DFT results

When a (100) slab of monoclinic Ti₂Mo₆Al intermetallic (C2/m) (12.1 Å slab) is calculated with GGA-PBEsol, the surface energy is 3.5 J/m².
When a (110) slab of tetragonal YSc₂Ir₃ intermetallic (P4/mmm) (6.8 Å slab) is calculated with r²SCAN, the surface energy is 1.8 J/m².
We ran HSE on a (100) slab of tetragonal zirconium titanium nitride Zr₃TiN₄ (I4/mmm) (11.2 Å slab) (remark: doubtful: it includes the strain energy of another functional's geometry) and found that its surface energy is 1.5 J/m².
When a (100) slab of orthorhombic ZrAsS (Immm) (7.2 Å slab) is calculated with r²SCAN+SOC (remark: doubtful: it includes the strain energy of another functional's geometry), the surface energy is 1.3 J/m².